Experimentally, bulk TlBr (Pm-3m) has a band gap of 2.7 eV. HSE06 gives a two-dimensional crystal of orthorhombic thallium monobromide (thickness of 4 layers) a calculated E_g of 2.94 eV.

HLE16 gives a (100)-oriented Ca4GeS5 surface (space group I4, #79) (film thickness 13.3 Å) a calculated E_g of 3.00 eV.

HSE06 gives the (010) surface of LaZn2GaGe (space group Imm2) (8.6 Å film) a calculated E_g of 0.00 eV.

HSE06 predicts that RhGa4Al (space group I4/mcm, #140) has a calculated E_g of 0.00 eV.